{"compound": "rhombohedral In2N4ScY", "space_group": "R3m, No. 160", "method": "mBEEF", "electron effective mass [m0]": 0.44}
{"compound": "orthorhombic BInP2", "space_group": "Pmc2_1, No. 26", "method": "MS1", "electron effective mass [m0]": 0.36}
{"compound": "orthorhombic Al2S2Se2Sr", "space_group": "Cccm, No. 66", "method": "DFT (PBEsol)", "electron effective mass [m0]": 0.25}
{"compound": "KNaLiSb", "space_group": "R3m", "method": "r2SCAN meta-GGA", "electron effective mass [m0]": 0.17}
{"compound": "trigonal Cl6Cs2Zr", "space_group": "P-3m1, No. 164", "method": "DFT (PBEsol)", "remark": "doubtful", "electron effective mass [m0]": 2.32}
{"compound": "triclinic AlCl4Zn", "space_group": "P-1, No. 2", "method": "DFT-LDA", "electron effective mass [m0]": 0.65}
{"compound": "tetragonal CdNaO4P", "space_group": "I-4, No. 82", "method": "mBJ", "electron effective mass [m0]": 0.68}
{"compound": "In4GaP5", "space_group": "I-4", "method": "HLE17", "electron effective mass [m0]": 0.08}
{"compound": "rhombohedral Al2Ga2N5Y", "space_group": "R3m, No. 160", "method": "DFT (PBEsol)", "electron effective mass [m0]": 0.23}
{"compound": "hexagonal FrS2Sc", "space_group": "P6_3/mmc, No. 194", "method": "AM05+SOC", "electron effective mass [m0]": 0.53}
{"compound": "monoclinic Cu2GeHgS2Te2", "space_group": "C2, No. 5", "method": "HSE06 hybrid DFT", "electron effective mass [m0]": 0.10}
{"compound": "rhombohedral Bi2S2Se", "space_group": "R-3m, No. 166", "method": "rev-vdW-DF2", "electron effective mass [m0]": 0.16}
{"compound": "triclinic AsF4O4Sb3", "space_group": "P1, No. 1", "method": "HSE06+D3(BJ)", "remark": "doubtful: it relaxed to a cell whose proportions differ from the given one's by over 8%", "electron effective mass [m0]": 1.08}
{"compound": "monoclinic AsBa2LaO6", "space_group": "C2/m, No. 12", "method": "DFT (PBEsol)", "electron effective mass [m0]": 0.55}
{"compound": "rhombohedral SSe2Sn4Te", "space_group": "R3m, No. 160", "method": "r2SCAN meta-GGA", "remark": "doubtful: the gap is so narrow that the bands may be inverted", "electron effective mass [m0]": 0.15}
{"compound": "MgTiO3", "space_group": "Cmcm", "method": "r2SCAN+D3(BJ)", "electron effective mass [m0]": 1.19}
{"compound": "orthorhombic HgMgS3Zn", "space_group": "Imm2, No. 44", "method": "r2SCAN meta-GGA", "electron effective mass [m0]": 0.19}
{"compound": "orthorhombic AgTe2Y", "space_group": "P2_12_12_1, No. 19", "method": "DFT-LDA", "electron effective mass [m0]": 0.64}
{"compound": "rhombohedral Cd2Ga2O5", "space_group": "R3m, No. 160", "method": "HSE06 hybrid DFT", "electron effective mass [m0]": 0.22}
{"compound": "rhombohedral Li2Na2P2Sr", "space_group": "R-3m, No. 166", "method": "AK13", "electron effective mass [m0]": 0.57}
{"compound": "rhombohedral Al2As7Ga4In", "space_group": "R3m, No. 160", "method": "DFT (PBEsol)", "remark": "doubtful: the gap is so narrow that the bands may be inverted", "electron effective mass [m0]": 0.03}
{"compound": "orthorhombic CaCdMg2O4", "space_group": "Cmmm, No. 65", "method": "r2SCAN meta-GGA", "electron effective mass [m0]": 0.32}
{"compound": "orthorhombic LiNOZr", "space_group": "Pmmn, No. 59", "method": "DFT (PBEsol)", "electron effective mass [m0]": 0.67}
{"compound": "Cs2MgPbSe4", "space_group": "I-42m", "method": "PBEsol+D3", "electron effective mass [m0]": 0.75}
{"compound": "rhombohedral BeCd3S3Te", "space_group": "R3m, No. 160", "method": "PBEsol+D3", "electron effective mass [m0]": 0.17}
{"compound": "rhombohedral F6GeHg", "space_group": "R-3, No. 148", "method": "vdW-DF2", "electron effective mass [m0]": 0.53}
{"compound": "SeP2O6F2", "space_group": "P-3", "method": "SCAN+rVV10", "remark": "doubtful", "electron effective mass [m0]": 3.58}
{"compound": "monoclinic AgS2Y", "space_group": "C2/m, No. 12", "method": "r2SCAN meta-GGA", "electron effective mass [m0]": 0.81}
{"compound": "monoclinic Ag2PbSSiTe3", "space_group": "Cm, No. 8", "method": "DFT-LDA", "electron effective mass [m0]": 0.43}
{"compound": "monoclinic O4ScY", "space_group": "Cm, No. 8", "method": "BLYP", "electron effective mass [m0]": 3.71}
{"compound": "monoclinic GeIn2S6Si", "space_group": "Cm, No. 8", "method": "DFT-LDA", "electron effective mass [m0]": 0.38}
{"compound": "monoclinic Mg2O4Zr", "space_group": "C2/m, No. 12", "method": "DFT (PBEsol)", "electron effective mass [m0]": 0.73}